Calculated properties

According to HSE06, lanthanum on the aluminum site in corundum (alumina) (charge +2, spin 1, about C1 symmetry, nucleus: Al with 6 O at 1.84 to 1.98 Å, 1.88 Å from the atom with the most spin) (remark: the isotropic part lacks core polarization) has an isotropic ²⁷Al hyperfine coupling a of -6.55 MHz and an axial ²⁷Al hyperfine coupling b (A∥ = a + 2b) of 0.38 MHz.
According to PBEsol on HSE06 geometries, a nitrogen monovacancy adjacent to a hydrogen interstitial in w-aluminum nitride (charge -1, spin 1/2, about C1 symmetry, nucleus: Al with 1 H at 1.65 Å and 3 N at 1.94 to 1.96 Å, 3.08 Å from the atom with the most spin, mean of 2 alike) (remark: the isotropic part lacks core polarization) has an isotropic ²⁷Al hyperfine coupling a of 92.0 MHz and an axial ²⁷Al hyperfine coupling b (A∥ = a + 2b) of 8.37 MHz.
According to HSE06, aluminum on the silicon site in orthorhombic disilicon dinitride oxide (Si2N2O) (space group Cmc2_1, #36) (charge +1, spin 1, about C1 symmetry, nucleus: Al with 1 O at 1.67 Å and 3 N at 1.79 to 1.90 Å, part of the defect, 1.88 Å from the atom with the most spin) (remark: the isotropic part lacks core polarization) has an isotropic ²⁷Al hyperfine coupling a of -23.5 MHz and an axial ²⁷Al hyperfine coupling b (A∥ = a + 2b) of -0.41 MHz.
At the r2SCAN on HSE06 geometries level, Al on Hf's site in monoclinic HfO2 (space group P21/c) (charge 0, spin 1/2, about C1 symmetry, nucleus: Al with 6 O at 1.85 to 2.10 Å, part of the defect, 2.1 Å from the atom with the most spin) (remark: a lower, rearranged state exists; the isotropic part lacks core polarization) shows an isotropic ²⁷Al hyperfine coupling a of -15.5 MHz and an axial ²⁷Al hyperfine coupling b (A∥ = a + 2b) of 0.66 MHz.
At the PBEsol on HSE06 geometries level, an aluminum substitutional in cubic diamond (carbon) (charge +1, spin 1, about C3v symmetry, nucleus: Al with 4 C at 1.76 to 1.81 Å, part of the defect, 1.81 Å from the atom with the most spin) (remark: probably depends on the cell's size; the isotropic part lacks core polarization) shows an isotropic ²⁷Al hyperfine coupling a of -10.3 MHz and an axial ²⁷Al hyperfine coupling b (A∥ = a + 2b) of -8.34 MHz.
According to r2SCAN on HSE06 geometries, aluminum on the gallium site adjacent to an oxygen self-interstitial in monoclinic gallium oxide (charge -1, spin 1/2, on the Ga site with 6 O at a mean 2.00 Å, about C1 symmetry, nucleus: Al with 6 O at 1.81 to 2.02 Å, part of the defect, 3.47 Å from the atom with the most spin) (remark: this charge is never the stable one; the isotropic part lacks core polarization) has an isotropic ²⁷Al hyperfine coupling a of -3.21 MHz and an axial ²⁷Al hyperfine coupling b (A∥ = a + 2b) of 0.97 MHz.